First-principles data

[r2SCAN-D4//ωB97X-D3(BJ) (ωB97X-V for some structures)] gas-phase reaction MoOCl4 + SiF(OH)(OSiH3)2 → Mo(OSiF(OSiH3)2)(OH)Cl4, second reactant: a molecular model of a silanol beside a fluoride; surface modeled: silica (remark: not checked against measurements): activation enthalpy at 298 K (from separated reactants, singlet path) = 67.9 kJ/mol